Computed values

hydroxylated (0001) surface of α-Al2O3 with a bridging OH density of 15.3 nm⁻², C atom (in a molecule with no bond to the surface; bonded to 3 H and C; one of 6 alike) of intact adsorbed Ir(acac)3, θ = 0.73 nm⁻² by PBEsol ΔSCF on r²SCAN+rVV10 geometries (remark: not checked against measurements) -> core-level C 1s binding-energy shift (relative to C bonded to 3 H and C in gaseous Ir(acac)3) -0.89 eV
fluorinated wurtzite ZnO(10-10) slab, 11.9 F per nm², C atom (bonded to 3 H and N; one of 4 alike) of intact adsorbed SiMe2(NMe2)2, θ = 0.75 nm⁻² by HSE06 ΔSCF on r²SCAN+rVV10 geometries (remark: not checked against measurements; the surface is metastable, as it has a lower form; a bond of the surface opens) -> core-level C 1s binding-energy shift (relative to C bonded to 3 H and N in gaseous SiMe2(NMe2)2) 0.93 eV
a-HfO2 functionalized with OH at 6.7 groups/nm², C atom (in a molecule with no bond to the surface; bonded to H and 2 C; one of 2 alike) of intact adsorbed pyrrole, θ = 0.84 nm⁻² by PBEsol ΔSCF on r²SCAN+rVV10 geometries (remark: not checked against measurements; one small patch, and a learned potential made the glass) -> core-level C 1s binding-energy shift (relative to C bonded to H and 2 C in gaseous pyrrole) -0.91 eV
clean NiSi(010) (Pnma setting, b the shortest axis), C atom (bonded to 3 H and N; one of 6 alike) of intact adsorbed ZrCp(NMe2)3, θ = 0.44 nm⁻² by PBEsol ΔSCF on r²SCAN+rVV10 geometries (remark: not checked against measurements; the thin slab distorts; the surface is metastable, as it has a lower form; partly dissociated, with a bond stretched by over 18%; a charge-transfer final state, so the main line may lie higher) -> core-level C 1s binding-energy shift (relative to C bonded to 3 H and N in gaseous ZrCp(NMe2)3, after adding the adsorbate-free surface's work function) -0.01 eV
pristine tungsten (110) substrate, C atom (bonded to 3 H and Ga, and to W of the surface; one of 2 alike) of intact adsorbed GaMe3, θ = 0.88 nm⁻² by r²SCAN ΔSCF on r²SCAN+rVV10 geometries (remark: not checked against measurements; at best metastable, as a reacted form is lower) -> core-level C 1s binding-energy shift (relative to C bonded to 3 H and Ga in gaseous GaMe3, after adding the adsorbate-free surface's work function) -1.31 eV, initial-state part of the C 1s shift (relative to C bonded to 3 H and Ga in gaseous GaMe3, after adding the adsorbate-free surface's work function) 1.58 eV, final-state (screening) part of the C 1s shift (relative to C bonded to 3 H and Ga in gaseous GaMe3, after adding the adsorbate-free surface's work function) -2.89 eV
silanol-terminated SiO2 (α-cristobalite, (101) face) with 4.9 single ≡Si–OH sites per nm², C atom (in C2H6ClO3Si; bonded to 3 H and O) of the adsorbed product of the step O-SiMe2Cl* + O3 → O-SiMeCl(OOOMe)* (earlier: SiMe2Cl2 binds at O-H and loses Cl as HCl), θ = 0.61 nm⁻² by r²SCAN ΔSCF on r²SCAN+rVV10 geometries (remark: not checked against measurements; the product may have lower forms) -> core-level C 1s binding-energy shift (relative to C bonded to 3 H and Si in gaseous SiMe2Cl2) 1.77 eV, initial-state part of the C 1s shift (relative to C bonded to 3 H and Si in gaseous SiMe2Cl2) 2.00 eV, final-state (screening) part of the C 1s shift (relative to C bonded to 3 H and Si in gaseous SiMe2Cl2) -0.23 eV
Si(110):H with a single H on every topmost Si atom, C atom (in CH3O2; bonded to 2 H and 2 O) of reacted HCOOH (turned into CH3O2 (with H from the slab, on Si)), θ = 0.80 nm⁻² by PBEsol ΔSCF on r²SCAN+rVV10 geometries (remark: not checked against measurements; other products may be lower) -> core-level C 1s binding-energy shift (relative to C bonded to H and 2 O in gaseous HCOOH) -3.09 eV
beta-Ga2O3 (010) (clean surface), C atom (in C4F5; bonded to F and 2 C, and to Ga of the surface) of reacted hexafluorobutadiene (split into F (on Ga) and C4F5 (on Ga and O)), θ = 0.73 nm⁻² by HSE06 ΔSCF on r²SCAN+rVV10 geometries (remark: not checked against measurements; the surface is metastable, as it has a lower form; other products may be lower) -> core-level C 1s binding-energy shift (relative to C bonded to 2 C and F in gaseous C4F6) -1.66 eV
beta-Si3N4 (0001) (clean surface), C atom (bonded to H, 2 C and Zr) of intact adsorbed ZrCp(NMe2)3, θ = 0.67 nm⁻² by r²SCAN ΔSCF on r²SCAN+rVV10 geometries (remark: not checked against measurements; the surface is metastable, as it has a lower form; partly dissociated, with a bond stretched by over 18%) -> core-level C 1s binding-energy shift (relative to C bonded to H, 2 C and Zr in gaseous ZrCp(NMe2)3) -0.63 eV, initial-state part of the C 1s shift (relative to C bonded to H, 2 C and Zr in gaseous ZrCp(NMe2)3) 0.45 eV, final-state (screening) part of the C 1s shift (relative to C bonded to H, 2 C and Zr in gaseous ZrCp(NMe2)3) -1.08 eV
SiO2 film on (1-100)-oriented 4H-SiC, added C atom (bonded to 4 C at 1.66 to 1.73 Å; 2.0 Å into the 4H-SiC from the interface) at C on Si's site (charge 0; 2.0 Å into the 4H-SiC from the interface) in a stack by PBEsol ΔSCF on HSE06 geometries (remark: atoms' shifts narrowly missed their lab check; one small model of the interface) -> core-level C 1s binding-energy shift (relative to the mean line inside the 4H-SiC without the defect) 3.49 eV, initial-state part of the C 1s shift (relative to the mean line inside the 4H-SiC without the defect) 3.56 eV, final-state (screening) part of the C 1s shift (relative to the mean line inside the 4H-SiC without the defect) -0.07 eV
a-Ta2O5 functionalized with OH at 4.7 groups/nm², C atom (bonded to H, N and C; one of 2 alike) of intact adsorbed pyridine, θ = 0.79 nm⁻² by PBEsol ΔSCF on r²SCAN+rVV10 geometries (remark: not checked against measurements; one small patch, and a learned potential made the glass; the surface is metastable, as it has a lower form) -> core-level C 1s binding-energy shift (relative to C bonded to H, N and C in gaseous pyridine) -0.98 eV
hydroxylated monoclinic ZrO2(-111), with 4.5 bridging OH per nm², C atom (bonded to 3 H and Pt; one of 3 alike) of intact adsorbed Pt(MeCp)Me3, coverage 0.75 per nm² by PBEsol ΔSCF on r²SCAN+rVV10 geometries (remark: not checked against measurements) -> core-level C 1s binding-energy shift (relative to C bonded to 3 H and Pt in gaseous Pt(MeCp)Me3) -0.63 eV
bare anatase TiO2(101), C atom (bonded to 3 H and O) of intact adsorbed SiMe3(OMe), coverage 0.86 per nm² by HSE06 ΔSCF on r²SCAN+rVV10 geometries (remark: not checked against measurements) -> core-level C 1s binding-energy shift (relative to C bonded to 3 H and O in gaseous SiMe3(OMe)) -0.09 eV
pristine ruthenium (0001) substrate, C atom (bonded to 2 H, N and C; C-N 1.45 Å, C-C 1.53 Å) of intact adsorbed Zr(NEtMe)4, θ = 0.63 nm⁻² by PBEsol ΔSCF on r²SCAN+rVV10 geometries (remark: not checked against measurements; the hole is probably overscreened in this small cell; a charge-transfer final state, so the main line may lie higher) -> core-level C 1s binding-energy shift (relative to C bonded to 2 H, N and C in gaseous Zr(NEtMe)4, after adding the adsorbate-free surface's work function) 0.40 eV
diamond (carbon), substitutional As paired with substitutional Al, charge +2, atom: C with 3 C at 1.52 to 1.55 Å and 1 As at 1.83 Å, 1.8 Å from the defect by r²SCAN ΔSCF (remark: such values missed their lab check; one k-point can split like atoms by about 0.3 eV) -> core-level C 1s binding-energy shift (relative to the perfect crystal) 0.93 eV, initial-state part of the C 1s shift (relative to the perfect crystal) 1.20 eV, final-state (screening) part of the C 1s shift (relative to the perfect crystal) -0.27 eV
adsorbate-free (100) surface of Si0.5Ge0.5 with p(2×2)-ordered tilted dimers, C atom (in C4H10AlO; bonded to H, O and 2 C) of reacted AlMe2(OiPr) (split into C4H10AlO (on Ge and Si) and CH3 (on Si)), θ = 0.82 nm⁻² by HSE06 ΔSCF on r²SCAN+rVV10 geometries (remark: not checked against measurements; one random arrangement of the alloy; other products may be lower; less sure, as electrons probably drifted into a level that the hole pulls down) -> core-level C 1s binding-energy shift (relative to C bonded to H, O and 2 C in gaseous AlMe2(OiPr)) 0.30 eV
clean AlN(10-10) slab, C atom (in C2H8NSi; bonded to 3 H and N; one of 2 alike) of reacted SiH3(NMe2) (split into C2H8NSi (on Al and N) and H (on Al)), θ = 1.08 nm⁻² by r²SCAN ΔSCF on r²SCAN+rVV10 geometries (remark: not checked against measurements; other products may be lower) -> core-level C 1s binding-energy shift (relative to C bonded to 3 H and N in gaseous SiH3(NMe2)) -0.28 eV, initial-state part of the C 1s shift (relative to C bonded to 3 H and N in gaseous SiH3(NMe2)) 1.17 eV, final-state (screening) part of the C 1s shift (relative to C bonded to 3 H and N in gaseous SiH3(NMe2)) -1.45 eV
clean Cu2O(111) slab, C atom (in C3H9Si; bonded to 3 H and Si; one of 2 alike) of reacted SiMe3Cl (split into C3H9Si (on Cu and O) and Cl (on Cu)), θ = 0.81 nm⁻² by HSE06 ΔSCF on r²SCAN+rVV10 geometries (remark: not checked against measurements; another termination may be more stable; the surface is metastable, as it has a lower form; includes a rearrangement of the slab; other products may be lower) -> core-level C 1s binding-energy shift (relative to C bonded to 3 H and Si in gaseous SiMe3Cl) -0.99 eV
pristine iridium (111) substrate, C atom (in C10H9Co2O4; bonded to 2 C and 2 Co) of reacted dicobalt hexacarbonyl tert-butylacetylene (split into C10H9Co2O4 (on Ir), 2 × CO (on Ir) and H (on Ir)), θ = 0.63 nm⁻² by RPBE ΔSCF on r²SCAN+rVV10 geometries (remark: not checked against measurements; other products may be lower) -> core-level C 1s binding-energy shift (relative to C bonded to 2 C and 2 Co in gaseous CCTBA, after adding the adsorbate-free surface's work function) -1.38 eV
pristine platinum (111) substrate, C atom (bonded to O and Mo, and to Pt of the surface; one of 3 alike) of intact adsorbed Mo(CO)6, θ = 0.94 nm⁻² by PBEsol ΔSCF on r²SCAN+rVV10 geometries (remark: not checked against measurements; at best metastable, as a reacted form is lower) -> core-level C 1s binding-energy shift (relative to C bonded to O and Mo in gaseous hexacarbonylmolybdenum, after adding the adsorbate-free surface's work function) -1.52 eV